{"compound": "BiInSe3", "space_group": "Pnma", "system": "(010) surface, 4.1 Å film", "method": "HSE06", "calculated min. direct gap [eV]": 2.479}